First-principles data

1. In₃Pd₂Y₂ (space group C2/m): DFT (r2SCAN) Y 4d contribution to N(E_F) in states per eV per Y atom 0.96, Pd 4d contribution to N(E_F) in states per eV per Pd atom 0.19, In 5s contribution to N(E_F) in states per eV per In atom 0.052, In 5p contribution to N(E_F) in states per eV per In atom 0.43
2. Mg2Ir5ZnB2 (space group P4/mbm): DFT (r2SCAN) Ir 5d contribution to N(E_F) in states per eV per Ir atom 0.37, Zn 3d contribution to N(E_F) in states per eV per Zn atom 0.028, B 2p contribution to N(E_F) in states per eV per B atom 0.19
3. La4S2Br3 (space group P-3m1): r2SCAN+rVV10 La 5d contribution to N(E_F) in states per eV per La atom 0.84, La 4f contribution to N(E_F) in states per eV per La atom 0.21, S 3p contribution to N(E_F) in states per eV per S atom 0.032, Br 4p contribution to N(E_F) in states per eV per Br atom 0.036
4. FePdCu (space group C2/m): DFT (r2SCAN) Fe 3d contribution to N(E_F) in states per eV per Fe atom 0.67, Pd 4d contribution to N(E_F) in states per eV per Pd atom 0.20, Cu 3d contribution to N(E_F) in states per eV per Cu atom 0.12
5. In₇MgBa₂ (space group P-4m2): DFT (r2SCAN) Ba 5d contribution to N(E_F) in states per eV per Ba atom 0.28, In 5s contribution to N(E_F) in states per eV per In atom 0.046, In 5p contribution to N(E_F) in states per eV per In atom 0.23
6. In₃AgLa₂ (space group P3m1): DFT (r2SCAN) La 5d contribution to N(E_F) in states per eV per La atom 0.22, La 4f contribution to N(E_F) in states per eV per La atom 0.017, Ag 4d contribution to N(E_F) in states per eV per Ag atom 0.017, In 5s contribution to N(E_F) in states per eV per In atom 0.005, In 5p contribution to N(E_F) in states per eV per In atom 0.064
7. Al₃Fe₂Ba (space group Cmcm): DFT (r2SCAN) Ba 5d contribution to N(E_F) in states per eV per Ba atom 0.58, Fe 3d contribution to N(E_F) in states per eV per Fe atom 0.93, Al 3p contribution to N(E_F) in states per eV per Al atom 0.22
8. Zr3Fe4Si4 (space group Immm): DFT (r2SCAN) Zr 4d contribution to N(E_F) in states per eV per Zr atom 0.48, Fe 3d contribution to N(E_F) in states per eV per Fe atom 0.75, Si 3p contribution to N(E_F) in states per eV per Si atom 0.12
9. Tl₂O₃ (space group Ia-3): DFT (r2SCAN) Tl 6s contribution to N(E_F) in states per eV per Tl atom 0.00, Tl 6p contribution to N(E_F) in states per eV per Tl atom 0.00, O 2p contribution to N(E_F) in states per eV per O atom 0.073
10. Y2Pt3CuSi4 (space group P-4m2): DFT (r2SCAN) Y 4d contribution to N(E_F) in states per eV per Y atom 0.54, Pt 5d contribution to N(E_F) in states per eV per Pt atom 0.20, Cu 3d contribution to N(E_F) in states per eV per Cu atom 0.12, Si 3p contribution to N(E_F) in states per eV per Si atom 0.29
11. Ga₅Rh₄Y₂ (space group Fmmm): DFT (r2SCAN) Y 4d contribution to N(E_F) in states per eV per Y atom 0.74, Rh 4d contribution to N(E_F) in states per eV per Rh atom 0.47, Ga 4s contribution to N(E_F) in states per eV per Ga atom 0.021, Ga 4p contribution to N(E_F) in states per eV per Ga atom 0.44
12. AlNb₄C₂S (space group P-6m2): DFT (r2SCAN) Nb 4d contribution to N(E_F) in states per eV per Nb atom 0.46, Al 3p contribution to N(E_F) in states per eV per Al atom 0.11, C 2p contribution to N(E_F) in states per eV per C atom 0.060, S 3p contribution to N(E_F) in states per eV per S atom 0.087
13. La8As3Te4S (space group R-3m): r2SCAN+rVV10 La 5d contribution to N(E_F) in states per eV per La atom 0.61, La 4f contribution to N(E_F) in states per eV per La atom 0.10, As 4s contribution to N(E_F) in states per eV per As atom 0.002, As 4p contribution to N(E_F) in states per eV per As atom 0.058, Te 5s contribution to N(E_F) in states per eV per Te atom 0.002, Te 5p contribution to N(E_F) in states per eV per Te atom 0.067
14. In₃Rh₂RuMg₃ (space group P-62m): DFT (r2SCAN) Ru 4d contribution to N(E_F) in states per eV per Ru atom 0.77, Rh 4d contribution to N(E_F) in states per eV per Rh atom 0.38, In 5s contribution to N(E_F) in states per eV per In atom 0.063, In 5p contribution to N(E_F) in states per eV per In atom 0.37
15. Ta₂C (space group Pnnm): DFT (r2SCAN) Ta 5d contribution to N(E_F) in states per eV per Ta atom 0.30, C 2p contribution to N(E_F) in states per eV per C atom 0.044
16. In₃Ce₂Li (space group P6₃/mmc): DFT (r2SCAN) Ce 5d contribution to N(E_F) in states per eV per Ce atom 0.73, Ce 4f contribution to N(E_F) in states per eV per Ce atom 0.51, In 5s contribution to N(E_F) in states per eV per In atom 0.032, In 5p contribution to N(E_F) in states per eV per In atom 0.34
17. Zn₂Pt₂LaCa (space group P-3m1): DFT (r2SCAN) Ca 3d contribution to N(E_F) in states per eV per Ca atom 0.48, La 5d contribution to N(E_F) in states per eV per La atom 1.10, La 4f contribution to N(E_F) in states per eV per La atom 0.086, Pt 5d contribution to N(E_F) in states per eV per Pt atom 0.19, Zn 3d contribution to N(E_F) in states per eV per Zn atom 0.009
18. RhNi₄La (space group Cmmm): DFT (r2SCAN) La 5d contribution to N(E_F) in states per eV per La atom 0.23, La 4f contribution to N(E_F) in states per eV per La atom 0.052, Ni 3d contribution to N(E_F) in states per eV per Ni atom 0.76, Rh 4d contribution to N(E_F) in states per eV per Rh atom 0.73
19. MnSr₃N₄ (space group P1): DFT (r2SCAN) Sr 4d contribution to N(E_F) in states per eV per Sr atom 0.083, Mn 3d contribution to N(E_F) in states per eV per Mn atom 0.81, N 2p contribution to N(E_F) in states per eV per N atom 0.20
20. Sc2TiAuO (space group P4/mmm): DFT (r2SCAN) Sc 3d contribution to N(E_F) in states per eV per Sc atom 0.36, Ti 3d contribution to N(E_F) in states per eV per Ti atom 0.71, Au 5d contribution to N(E_F) in states per eV per Au atom 0.085, O 2p contribution to N(E_F) in states per eV per O atom 0.019
21. MgZrBi2 (space group P4/mmm): r2SCAN+rVV10 Zr 4d contribution to N(E_F) in states per eV per Zr atom 1.05, Bi 6s contribution to N(E_F) in states per eV per Bi atom 0.031, Bi 6p contribution to N(E_F) in states per eV per Bi atom 0.32
22. RhCr₃P₄ (space group Pm): DFT (r2SCAN) Cr 3d contribution to N(E_F) in states per eV per Cr atom 0.79, Rh 4d contribution to N(E_F) in states per eV per Rh atom 0.47, P 3p contribution to N(E_F) in states per eV per P atom 0.17
23. CsAg2RuBr8 (space group P-1): r2SCAN+rVV10 Ag 4d contribution to N(E_F) in states per eV per Ag atom 0.16, Ru 4d contribution to N(E_F) in states per eV per Ru atom 1.13, Br 4p contribution to N(E_F) in states per eV per Br atom 0.33
24. ordered NiGe₀.₂₅Si₀.₇₅ (space group Pm): DFT (r2SCAN) Ni 3d contribution to N(E_F) in states per eV per Ni atom 0.27, Ge 4s contribution to N(E_F) in states per eV per Ge atom 0.053, Ge 4p contribution to N(E_F) in states per eV per Ge atom 0.19, Si 3p contribution to N(E_F) in states per eV per Si atom 0.18
25. Ga₂Pt₃Mg₃ (space group P6₃/mcm): DFT (r2SCAN) Pt 5d contribution to N(E_F) in states per eV per Pt atom 0.18, Ga 4s contribution to N(E_F) in states per eV per Ga atom 0.073, Ga 4p contribution to N(E_F) in states per eV per Ga atom 0.31
26. Cr5SiB2 (space group I4/mcm): DFT (r2SCAN) Cr 3d contribution to N(E_F) in states per eV per Cr atom 0.51, Si 3p contribution to N(E_F) in states per eV per Si atom 0.060, B 2p contribution to N(E_F) in states per eV per B atom 0.038
27. Fe₃La₂Si₅ (space group Ibam): DFT (r2SCAN) La 5d contribution to N(E_F) in states per eV per La atom 0.36, La 4f contribution to N(E_F) in states per eV per La atom 0.064, Fe 3d contribution to N(E_F) in states per eV per Fe atom 0.66, Si 3p contribution to N(E_F) in states per eV per Si atom 0.14
28. V₃Hf₂Si₄ (space group P2₁/c): DFT (r2SCAN) Hf 5d contribution to N(E_F) in states per eV per Hf atom 0.37, V 3d contribution to N(E_F) in states per eV per V atom 0.97, Si 3p contribution to N(E_F) in states per eV per Si atom 0.069
29. Cu₄TiSc₅ (space group P4/mmm): DFT (r2SCAN) Sc 3d contribution to N(E_F) in states per eV per Sc atom 0.76, Ti 3d contribution to N(E_F) in states per eV per Ti atom 0.93, Cu 3d contribution to N(E_F) in states per eV per Cu atom 0.097
30. Al₂Ga₂Ba (space group P4/nmm): DFT (r2SCAN) Ba 5d contribution to N(E_F) in states per eV per Ba atom 0.17, Ga 4s contribution to N(E_F) in states per eV per Ga atom 0.027, Ga 4p contribution to N(E_F) in states per eV per Ga atom 0.18, Al 3p contribution to N(E_F) in states per eV per Al atom 0.14
31. SnAg₄Sc (space group P6/mmm): DFT (r2SCAN) Sc 3d contribution to N(E_F) in states per eV per Sc atom 0.89, Ag 4d contribution to N(E_F) in states per eV per Ag atom 0.049, Sn 5s contribution to N(E_F) in states per eV per Sn atom 0.028, Sn 5p contribution to N(E_F) in states per eV per Sn atom 0.31
32. ZnCoTi (space group Cmcm): DFT (r2SCAN) Ti 3d contribution to N(E_F) in states per eV per Ti atom 0.69, Co 3d contribution to N(E_F) in states per eV per Co atom 0.48, Zn 3d contribution to N(E_F) in states per eV per Zn atom 0.015